Simulation summary

DFT-PBEsol predicts that Ca₁₂N₄AsP₃ (Pm) has a V/N of 20.5 Å3/atom.
DFT (LDA) gives Nb₂Sn₂S₅Se₃ (Cm) a V/N of 22.1 Å3/atom.
SevenNet-0 (machine-learned potential) gives the tantalum niobium chromium nitride Ta₃NbCr₂N₆ (P3) a V/N of 10.9 Å3/atom.
optB88-vdW predicts that Cd3PbSe4 (Pm-3m) has a V/N of 25.7 Å3/atom.